Simulation summary

We ran r2SCAN+rVV10 on BaAu$_{4}$As$_{2}$ (C2/m) and found that its interband ε2 (3 eV) is 12 and its interband ε2 (5 eV) is 6.9.